Relaxed structures from a DFT study of an As vacancy near the interface of Al2O3 on In-terminated InAs(001)

They can include metastable forms and reference structures, such as a clean host or a free molecule. Learned potentials proposed many of the starting structures, and made any amorphous part.

A periodic cell (Al62As39H2In48O104, charge -3), relaxed in HSE06:
255
Lattice="12.2171 0 0 0 12.2171 0 -0.1269 -0.2775 28.9809" pbc="T T T"
In 3.28 5.521 0.028
In 2.664 0.207 0.327
In 6.305 8.828 0.534
In 8.945 6.195 0.644
In 11.946 9.035 0.571
In 6.128 3.095 0.684
In 9.319 11.802 0.687
As 1.375 4.269 1.459
As 4.444 7.386 1.659
As 1.442 10.629 1.816
As 10.739 1.396 1.906
As 4.37 1.54 1.871
As 7.416 10.663 2.011
As 7.535 4.65 2.19
As 10.608 7.49 2.169
In 0.053 5.853 3.321
In 2.998 9.021 3.259
In 9.143 2.972 3.43
In 2.828 3.067 3.362
In 5.891 0.005 3.463
In 5.881 6.12 3.547
In 9.037 9.132 3.52
In 0.015 12.138 3.49
As 1.488 7.509 4.831
As 7.538 1.468 4.913
As 4.361 4.517 4.949
As 10.702 4.451 4.935
As 4.443 10.563 4.887
As 1.463 1.496 4.986
As 7.504 7.602 4.985
As 10.602 10.689 4.967
In 5.974 2.998 6.437
In 9.093 6.015 6.423
In 12.136 9.054 6.384
In 2.919 6.058 6.541
In 6.024 9.142 6.505
In 2.978 12.129 6.466
In 9.084 0.014 6.554
In 12.12 2.94 6.581
As 7.515 4.511 7.903
As 10.616 7.563 7.904
As 1.414 10.614 7.933
As 4.499 1.433 7.988
As 4.519 7.581 7.979
As 7.552 10.654 8.015
As 10.51 1.576 8.149
As 1.394 4.526 8.056
In 12.083 -0.088 9.496
In 2.941 2.958 9.537
In 6.093 6.07 9.52
In 9.005 8.979 9.509
In 3.052 9.183 9.464
In 6.048 -0.044 9.586
In 12 6.015 9.604
In 9.024 3.294 9.767
As 1.602 7.516 10.81
As 4.594 4.393 10.996
As 10.638 10.499 10.975
As 1.333 1.473 11.059
As 7.584 1.467 11.08
As 7.766 7.3 11.107
As 4.528 10.634 11.077
In 10.359 5.015 11.666
In 3.001 5.949 12.399
In 0.055 8.899 12.374
In 6.126 8.911 12.427
In 9.142 12.075 12.5
In 2.929 -0.02 12.551
In 6.086 2.942 12.709
In 11.946 2.914 12.735
As 10.826 7.108 13.577
As 4.463 7.468 13.933
As 7.591 10.527 13.938
As 1.565 4.372 13.998
As 1.444 10.508 13.954
As 7.638 4.593 14.08
As 4.5 1.328 14.2
As 10.655 1.142 14.291
In 9.357 8.842 14.886
In 8.707 2.569 15.33
In 3.268 3.223 15.542
In 0.031 5.889 15.46
In 2.991 9.096 15.489
In 5.837 5.868 15.583
H 8.265 7.652 15.624
In 5.939 11.798 15.642
In 12.001 11.526 15.689
O 7.204 1.246 16.002
O 11.003 9.712 16.14
O 4.774 10.031 16.149
O 4.064 4.96 16.52
O 11.029 5.032 16.794
O 1.414 6.699 16.949
O 6.435 7.473 16.914
O 1.151 0.04 17.227
O 3.802 7.659 17.232
Al 5.21 8.681 17.206
O 2.412 2.578 17.364
O 8.916 2.58 17.41
O 8.553 9.654 17.403
Al 3.043 6.058 17.496
O 9.767 7.551 17.525
O 1.745 9.597 17.459
Al 8.014 7.943 17.561
Al 9.861 5.816 17.722
Al 10.55 9.156 17.75
Al 7.276 1.296 17.758
O 8.198 5.247 17.789
O 6.039 0.011 17.929
Al 0.942 1.657 17.935
O 11.485 1.821 17.869
Al 1.267 8.054 18.089
Al 1.859 11.109 18.355
O 8.663 0.42 18.482
Al 8.216 3.706 18.55
O 5.775 9.575 18.584
Al 8.711 10.923 18.571
Al 9.985 1.72 18.711
O 6.726 2.726 18.739
O 11.904 8.429 18.831
O 10.484 10.676 18.754
O 2.615 4.9 18.944
Al 5.114 11.174 18.945
O 3.436 11.404 18.905
Al 2.934 3.156 18.961
O 7.604 7.638 19.329
O 5.547 5.085 19.429
O 2.3 7.405 19.373
O 10.005 5.834 19.488
O 1.605 2.147 19.622
O 9.212 3.007 19.858
Al 6.364 6.479 19.894
O 0.803 11.536 19.871
Al 5.812 3.503 20.038
O 8.039 10.216 19.987
O 4.233 2.637 20.078
Al 11.212 11.501 20.12
Al 6.587 9.131 20.182
O 10.621 0.916 20.326
O 0.194 6.171 20.35
O 5.261 7.808 20.33
Al 1.921 5.748 20.394
Al 11.612 7.827 20.494
Al 3.541 7.918 20.502
O 11.535 3.392 20.559
Al 11.104 5.035 20.573
O 5.543 10.763 20.744
Al 9.026 6.618 20.781
O 9.875 8.15 20.94
Al 0.853 2.829 21.057
O 2.986 9.423 21.223
O 7.441 6.059 21.251
Al 1.527 -0.025 21.394
Al 10.095 2.372 21.368
Al 8.934 9.715 21.437
O 3.119 6.51 21.475
O 10.595 10.54 21.496
O 3.286 0.097 21.594
Al 4.233 1.641 21.616
O 6.69 3.556 21.58
O 1.714 4.275 21.587
O 5.927 1.066 21.652
O 10.07 5.534 21.886
O 0.261 8.318 21.897
O 7.35 8.787 21.929
Al 4.077 10.666 21.893
O 0.826 1.426 22.12
Al 6.598 11.712 22.217
O 8.759 1.65 22.343
Al 1.625 9.347 22.431
O 0.836 10.959 22.434
O 8.27 11.13 22.383
Al 7.069 2.154 22.612
Al 7.075 5.119 22.703
O 3.833 2.685 22.912
Al 4.04 6.4 22.943
O 10.938 2.977 22.981
O 5.277 5.147 23.001
Al 11.413 10.78 23.059
O 5.349 10.931 23.148
O 4.83 7.902 23.184
Al 1.517 4.642 23.373
O 0.124 5.653 23.425
Al 6.536 8.139 23.37
Al 8.97 0.187 23.455
O 10.838 0.214 23.497
O 8.435 4.322 23.53
Al 10.417 4.981 23.587
O 2.998 10.426 23.577
Al 12.05 1.719 23.652
O 7.149 0.568 23.79
Al -0.006 7.473 23.791
O 1.744 8.27 23.775
Al 4.777 3.709 23.911
O 7.227 6.606 23.948
O 2.877 5.622 24.067
O 11.459 9.401 24.145
O 6.33 2.832 24.181
O 1.089 3.181 24.268
O 10.451 6.757 24.284
Al 4.253 11.322 24.419
O 4.473 0.687 25.039
O 6.565 9.071 24.958
Al 2.583 9.224 25.019
O 8.918 11.35 24.977
Al 8.315 3.639 25.14
O 0.565 0.955 25.248
Al 6.481 1.278 25.329
O 10.032 4.209 25.359
O 4.464 4.435 25.544
Al 7.472 10.468 25.53
Al 7.218 6.376 25.724
O 0.402 7.61 25.664
Al 3.574 6.033 25.754
O 3.464 7.853 25.762
O 4.203 10.186 25.759
O 8.167 2.022 25.905
Al 1.304 2.499 25.87
Al 11.931 9.303 25.876
Al 10.352 6.883 26.006
O 1.384 10.223 25.96
Al 5.12 8.48 26.087
O 7.202 4.619 26.17
O 6.432 11.731 26.215
O 5.592 6.783 26.296
O 11.342 10.944 26.443
Al 0.629 11.825 26.417
O 8.637 7.08 26.477
Al 4.086 1.351 26.625
Al 9.658 11.186 26.592
O 5.623 2.2 26.706
O 2.737 2.317 26.744
Al 5.625 3.976 26.77
O 10.639 8.441 26.837
Al 10.913 4.079 26.861
O 8.382 9.969 26.942
O 0.208 3.203 27.022
O 11.422 5.765 27.004
O 2.369 5.747 27.062
Al 0.787 6.664 27.113
Al 5.104 10.96 27.105
Al 8.709 1.832 27.627
O 9.411 0.218 27.748
Al 9.07 8.575 27.75
O 5.501 9.356 27.675
O 4.039 -0.058 27.754
O 10.089 2.904 27.898
O 0.927 0.386 28.002
H 9.268 5.116 28.185
O 4.994 4.28 28.387
O 0.906 7.644 28.502
O 7.514 1.798 28.839
In 11.976 2.13 28.832
O 7.98 7.75 28.918
O 10.035 9.732 28.934

A periodic cell (Al62As39H2In48O104, charge +2, net moment 1 μB), relaxed in HSE06:
255
Lattice="12.2171 0 0 0 12.2171 0 -0.1269 -0.2775 28.9809" pbc="T T T"
In 3.31 5.474 0.016
O 10.164 10.023 0.017
In 2.712 0.2 0.315
In 6.319 8.764 0.498
In 11.954 9.027 0.521
In 6.164 3.043 0.62
In 8.951 6.148 0.576
In 9.266 11.819 0.651
As 1.395 4.22 1.441
As 4.446 7.355 1.651
As 1.458 10.611 1.778
As 10.731 1.377 1.884
As 4.41 1.517 1.863
As 7.407 10.618 1.999
As 10.616 7.442 2.105
As 7.534 4.618 2.151
In 0.086 5.836 3.213
In 2.997 9.002 3.201
In 2.845 3.023 3.32
In 9.131 2.942 3.35
In 9.027 9.06 3.425
In 0.021 12.11 3.424
In 5.885 12.168 3.43
In 5.892 6.085 3.493
As 10.688 4.456 4.846
As 1.478 7.485 4.789
As 7.533 1.442 4.872
As 4.382 4.484 4.925
As 4.419 10.533 4.879
As 10.599 10.615 4.887
As 1.462 1.459 4.957
As 7.476 7.587 4.976
In 9.09 5.977 6.295
In 12.141 9.037 6.307
In 5.968 2.95 6.376
In 12.09 2.951 6.428
In 2.95 6.061 6.439
In 2.956 12.092 6.431
In 9.024 12.098 6.398
In 5.968 9.107 6.485
As 7.501 4.538 7.886
As 10.514 7.575 7.867
As 1.402 10.555 7.919
As 4.477 1.424 7.956
As 10.583 1.401 7.95
As 1.427 4.461 7.951
As 4.461 7.553 8.008
As 7.492 10.644 7.999
In 8.744 2.707 9.227
In 0.151 6.343 9.167
In 2.949 2.939 9.496
In 5.962 5.981 9.511
In 9.001 9.071 9.481
In 2.987 9.153 9.502
In 12.105 12.066 9.465
In 5.952 -0.076 9.555
As 1.33 1.468 10.967
As 4.447 4.445 11.045
As 7.514 7.491 10.978
As 1.429 7.603 11.011
As 10.526 10.606 10.973
As 7.454 1.514 11.123
As 4.436 10.656 11.112
In 9.046 -0.058 12.513
In 11.919 2.896 12.531
In 2.867 5.97 12.508
In 12.083 9.127 12.488
In 2.842 0.014 12.562
In 5.964 8.968 12.562
In 5.881 2.98 12.726
In 8.466 6.539 13.267
As 1.376 4.362 13.991
As 4.27 7.544 14.027
As 7.423 10.698 13.95
As 1.204 10.808 14.03
As 10.76 7.543 14.07
As 10.566 1.294 14.203
As 4.369 1.376 14.247
H 7.485 7.727 14.173
As 7.256 4.498 14.391
In 9.304 9.437 15.219
In 8.72 2.625 15.448
In 2.858 9.386 15.393
In 3.096 3.209 15.634
In 0.062 5.91 15.585
In 5.856 11.921 15.739
In 5.583 6.05 15.861
In 11.897 11.966 15.989
O 7.193 1.349 16.131
O 4.683 10.083 16.173
O 11.066 10.042 16.325
O 3.951 4.838 16.594
O 6.732 7.81 16.585
O 10.786 5.253 16.699
O 1.52 6.626 16.983
Al 5.28 8.705 17.112
O 1.399 -0.019 17.233
O 8.374 9.983 17.222
O 4.294 7.281 17.298
O 9.181 2.75 17.443
O 1.837 9.476 17.405
O 2.335 2.553 17.461
O 9.616 7.829 17.485
O 11.527 1.344 17.683
Al 3.117 5.988 17.739
Al 9.669 6.026 17.706
Al 7.896 8.347 17.768
Al 10.769 9.2 17.841
Al 7.195 1.275 17.879
O 8.09 5.285 17.89
O 5.988 -0.002 17.981
Al 1.008 1.503 18.073
Al 1.344 7.963 18.11
Al 1.943 10.979 18.357
O 8.678 0.508 18.503
O 5.898 9.507 18.542
Al 8.293 3.728 18.598
Al 8.74 11.009 18.588
Al 10.092 1.741 18.672
O 6.803 2.748 18.782
O 10.47 10.64 18.832
O 12.004 8.397 18.869
Al 5.166 11.066 18.995
O 3.49 11.192 18.971
Al 2.881 3.037 19.098
O 2.615 4.777 19.074
O 2.528 7.312 19.219
O 10.042 5.954 19.424
O 7.576 7.655 19.357
O 5.511 5.078 19.466
O 1.62 1.919 19.736
O 0.845 11.424 19.815
O 9.283 2.995 19.903
O 11.787 3.469 19.925
Al 6.387 6.444 19.923
O 8.099 10.139 19.935
O 4.271 2.567 20.108
Al 5.816 3.499 20.07
Al 11.283 11.45 20.162
O 10.706 0.894 20.262
O 0.259 6.185 20.324
Al 6.604 9.092 20.268
Al 11.167 4.985 20.372
O 5.299 7.777 20.385
Al 1.9 5.555 20.514
Al 3.581 7.831 20.523
Al 11.656 7.782 20.571
Al 9.104 6.582 20.825
O 5.605 10.663 20.754
O 9.918 8.134 20.974
Al 0.603 2.717 21.124
O 3.012 9.33 21.24
Al 1.657 -0.112 21.317
Al 10.034 2.216 21.325
O 7.504 6.043 21.255
Al 8.973 9.705 21.448
O 3.072 6.455 21.496
O 10.645 10.514 21.526
O 3.406 -0.014 21.576
O 5.992 1.022 21.636
Al 4.274 1.569 21.647
O 6.735 3.543 21.589
O 1.603 4.155 21.647
O 10.201 5.473 21.796
Al 4.134 10.554 21.918
O 0.309 8.26 21.974
O 7.394 8.792 21.973
O 1.042 1.281 22.133
O 8.327 11.168 22.328
Al 6.637 11.692 22.27
O 11.344 2.741 22.401
O 0.899 10.893 22.378
O 8.814 1.679 22.459
Al 1.699 9.299 22.5
Al 7.079 2.128 22.614
Al 7.087 5.137 22.722
O 3.939 2.618 22.955
O 5.279 5.142 22.969
Al 4.017 6.373 22.964
Al 11.499 10.753 23.074
O 4.832 7.877 23.156
O 5.399 10.869 23.165
Al 1.411 4.567 23.391
Al 6.537 8.137 23.41
Al 9.012 0.155 23.497
O 10.902 0.188 23.504
O 8.532 4.431 23.496
O 0.061 5.64 23.503
Al 0.009 1.563 23.575
Al 10.363 5.213 23.596
O 3.046 10.357 23.59
O 7.168 0.541 23.798
Al 0.032 7.494 23.807
Al 4.84 3.71 23.913
O 1.803 8.212 23.854
O 2.81 5.532 24.04
O 7.221 6.604 23.995
O 6.444 2.879 24.177
O 11.56 9.396 24.182
O 0.991 3.096 24.263
O 10.417 6.888 24.281
Al 4.293 11.283 24.429
O 4.542 0.651 25.045
O 6.59 9.067 24.988
O 8.961 11.311 24.977
Al 8.352 3.623 25.069
Al 2.699 9.161 25.07
O 0.721 0.835 25.21
O 10.137 4.12 25.213
Al 6.531 1.262 25.346
O 4.545 4.535 25.525
Al 7.51 10.448 25.57
Al 3.403 5.929 25.709
O 0.353 7.532 25.698
Al 7.349 6.403 25.79
O 3.601 7.727 25.765
O 4.231 10.142 25.779
O 8.22 2.002 25.867
Al 1.328 2.418 25.852
Al 12.014 9.293 25.918
Al 10.483 6.955 26.031
O 1.469 10.131 26.03
O 7.305 4.619 26.15
Al 5.227 8.419 26.192
O 6.482 11.727 26.244
O 11.417 10.938 26.443
Al 0.73 11.765 26.43
O 8.782 7.103 26.518
Al 4.131 1.385 26.597
O 5.885 6.864 26.589
Al 9.73 11.166 26.587
O 5.666 2.252 26.67
O 2.804 2.388 26.667
Al 5.7 4.049 26.758
Al 10.948 4.018 26.765
O 0.221 3.118 26.994
O 11.406 5.704 27.008
O 10.748 8.473 26.953
O 8.448 9.961 26.962
O 2.306 5.66 27.066
Al 5.121 10.979 27.106
Al 0.759 6.592 27.167
Al 8.74 1.811 27.588
O 4.06 -0.02 27.735
O 9.485 0.215 27.728
O 5.512 9.402 27.731
Al 9.121 8.569 27.788
O 10.097 2.907 27.851
O 0.989 0.384 27.995
H 9.158 5.014 28.136
O 5.027 4.264 28.381
O 0.931 7.551 28.561
O 7.559 1.714 28.826
In 11.946 2.078 28.783
O 8.032 7.748 28.96

A periodic cell (Al62As39H2In48O104, net moment 1 μB), relaxed in HSE06:
255
Lattice="12.2171 0 0 0 12.2171 0 -0.1269 -0.2775 28.9809" pbc="T T T"
In 3.292 5.503 0.031
In 2.685 0.206 0.327
In 6.327 8.802 0.512
In 6.148 3.069 0.647
In 8.97 6.202 0.64
In 11.953 9.044 0.553
In 9.299 11.811 0.664
As 1.404 4.24 1.478
As 4.467 7.37 1.662
As 1.462 10.619 1.812
As 10.749 1.377 1.907
As 4.404 1.528 1.878
As 7.436 10.638 2.021
As 7.554 4.63 2.165
As 10.633 7.495 2.176
In 3.025 9.011 3.229
In 0.086 5.844 3.28
In 9.175 2.976 3.395
In 2.882 3.056 3.369
In 5.925 -0.006 3.453
In 5.91 6.095 3.521
In 9.066 9.135 3.517
In 0.035 12.118 3.473
As 1.516 7.495 4.817
As 7.584 1.467 4.908
As 10.732 4.449 4.92
As 4.466 10.55 4.88
As 1.487 1.476 4.976
As 4.437 4.49 4.985
As 7.523 7.587 4.978
As 10.629 10.688 5.003
In 9.118 6.005 6.372
In 12.182 9.028 6.363
In 3.003 12.112 6.432
In 12.146 2.924 6.533
In 6.072 2.98 6.463
In 2.957 6.054 6.497
In 6.044 9.133 6.473
In 9.106 0.038 6.555
As 10.635 7.523 7.898
As 1.443 10.598 7.924
As 4.546 1.407 7.964
As 1.444 4.485 8.013
As 7.637 4.503 7.976
As 4.535 7.574 7.968
As 7.576 10.647 8.002
As 10.549 1.623 8.186
In 6.064 6.015 9.448
In 9.09 9.018 9.43
In 12.071 12.085 9.435
In 3.022 2.963 9.463
In 11.973 5.886 9.528
In 3.033 9.135 9.45
In 6.093 -0.035 9.557
In 9.183 3.373 9.875
As 1.523 7.451 10.777
As 1.462 1.357 10.953
As 4.615 4.375 10.991
As 7.639 7.448 10.993
As 10.645 10.506 10.973
As 4.569 10.603 11.046
As 7.639 1.513 11.064
In 9.217 5.578 12.138
In 3.019 5.96 12.318
In 0.067 8.922 12.332
In 6.092 8.972 12.533
In 9.106 12.052 12.458
In 3.005 -0.102 12.563
In 6.052 2.875 12.682
In 0.202 2.453 12.933
As 10.836 7.208 13.634
As 4.407 7.475 13.913
As 1.514 4.438 13.959
As 1.444 10.489 13.959
As 7.585 10.585 13.989
As 7.539 4.532 14.125
As 4.465 1.361 14.224
As 10.623 1.101 14.275
In 9.321 8.897 14.971
In 8.758 2.598 15.382
In -0.016 5.897 15.5
In 3.22 3.265 15.564
In 5.767 5.963 15.613
H 8.232 7.639 15.555
In 2.963 9.093 15.553
In 12.038 11.507 15.736
In 5.906 11.85 15.698
O 7.211 1.299 15.99
O 4.774 10.046 16.108
O 11.003 9.73 16.164
O 4.012 5.009 16.501
O 10.945 4.997 16.743
O 1.385 6.72 16.93
O 6.446 7.516 16.895
O 1.158 0.033 17.226
O 3.819 7.682 17.151
Al 5.22 8.727 17.201
O 2.38 2.585 17.35
O 8.912 2.611 17.427
O 8.567 9.651 17.401
O 9.759 7.547 17.496
O 1.722 9.596 17.461
Al 3.019 6.108 17.563
Al 8.005 7.947 17.611
Al 9.818 5.808 17.716
Al 7.265 1.325 17.76
O 11.452 1.776 17.811
O 8.155 5.247 17.758
Al 10.542 9.158 17.779
O 6.011 0.044 17.902
Al 0.913 1.651 17.936
Al 1.231 8.056 18.102
Al 1.854 11.106 18.38
O 8.647 0.424 18.454
Al 8.191 3.726 18.578
O 5.806 9.611 18.565
Al 8.713 10.93 18.579
Al 9.977 1.718 18.72
O 6.702 2.743 18.735
O 10.484 10.686 18.759
O 2.592 4.879 18.936
O 11.889 8.432 18.854
O 3.442 11.398 18.875
Al 2.91 3.137 18.97
Al 5.12 11.196 18.962
O 2.361 7.363 19.282
O 7.594 7.631 19.341
O 5.533 5.097 19.426
O 9.97 5.81 19.473
O 1.572 2.129 19.599
O 9.182 2.991 19.862
Al 6.347 6.484 19.928
O 0.803 11.524 19.875
O 8.042 10.21 19.983
O 4.21 2.634 20.084
Al 5.786 3.512 20.05
Al 11.21 11.496 20.14
Al 6.574 9.149 20.199
O 10.616 0.915 20.313
O 0.19 6.182 20.318
O 5.243 7.827 20.292
Al 1.905 5.708 20.399
O 11.516 3.392 20.487
Al 11.606 7.834 20.532
Al 3.528 7.913 20.501
Al 11.101 5.037 20.558
O 5.536 10.759 20.739
Al 9.02 6.612 20.794
O 9.869 8.147 20.936
Al 0.805 2.8 21.04
O 2.965 9.417 21.212
O 7.431 6.069 21.273
Al 1.534 -0.052 21.41
Al 10.081 2.371 21.367
Al 8.923 9.718 21.45
O 3.086 6.507 21.461
O 10.599 10.525 21.507
O 3.29 0.081 21.595
Al 4.221 1.638 21.637
O 6.68 3.57 21.578
O 1.681 4.244 21.561
O 5.919 1.073 21.651
O 10.078 5.544 21.875
O 0.283 8.296 21.922
O 7.34 8.792 21.932
Al 4.078 10.645 21.903
O 0.826 1.403 22.105
Al 6.598 11.735 22.249
O 8.753 1.658 22.349
O 0.838 10.94 22.448
O 8.268 11.144 22.376
Al 1.643 9.338 22.475
Al 7.062 2.168 22.608
Al 7.064 5.14 22.734
O 3.823 2.693 22.925
O 10.967 2.957 22.922
Al 4.013 6.407 22.938
O 5.256 5.162 22.987
O 4.82 7.91 23.119
Al 11.414 10.768 23.078
O 5.349 10.928 23.15
Al 1.473 4.598 23.345
O 0.103 5.635 23.403
Al 6.52 8.149 23.385
Al 8.97 0.195 23.458
O 10.84 0.208 23.496
O 8.447 4.344 23.527
Al 12.056 1.698 23.642
Al 10.41 5.001 23.587
O 3.01 10.394 23.578
O 7.142 0.578 23.789
Al 0.001 7.457 23.793
O 1.769 8.239 23.808
Al 4.773 3.729 23.91
O 2.825 5.584 24.027
O 7.205 6.616 23.986
O 6.329 2.854 24.175
O 11.485 9.381 24.155
O 1.058 3.154 24.261
O 10.458 6.761 24.291
Al 4.259 11.303 24.432
O 4.474 0.675 25.046
O 6.558 9.091 24.961
Al 2.642 9.185 25.042
O 8.922 11.356 24.972
Al 8.329 3.641 25.134
O 0.6 0.921 25.236
Al 6.481 1.292 25.33
O 10.059 4.176 25.334
O 4.484 4.523 25.538
Al 7.479 10.474 25.541
Al 3.406 5.969 25.712
O 0.392 7.56 25.678
O 3.556 7.771 25.739
Al 7.293 6.404 25.776
O 4.199 10.16 25.776
O 8.167 2.021 25.896
Al 1.299 2.475 25.863
Al 11.97 9.292 25.883
Al 10.423 6.903 26.018
O 1.419 10.178 25.98
O 7.238 4.628 26.171
Al 5.185 8.452 26.165
O 6.436 11.741 26.22
O 11.371 10.939 26.421
Al 0.666 11.8 26.412
O 5.804 6.872 26.528
O 8.726 7.093 26.504
Al 4.088 1.383 26.615
Al 9.687 11.186 26.573
O 5.62 2.247 26.687
O 2.751 2.369 26.715
Al 5.643 4.037 26.766
Al 10.909 4.055 26.853
O 10.707 8.449 26.89
O 8.415 9.966 26.936
O 0.194 3.161 27.022
O 11.413 5.737 27.034
O 2.307 5.702 27.073
Al 5.096 10.986 27.105
Al 0.756 6.639 27.157
Al 8.709 1.816 27.612
O 4.035 -0.024 27.749
O 9.451 0.218 27.735
O 5.497 9.409 27.722
Al 9.105 8.574 27.752
O 10.074 2.9 27.904
O 0.952 0.374 27.997
H 9.258 5.089 28.198
O 4.999 4.276 28.395
O 0.926 7.613 28.543
O 7.522 1.725 28.838
In 11.952 2.085 28.807
O 8.026 7.765 28.945
O 10.047 9.745 28.953
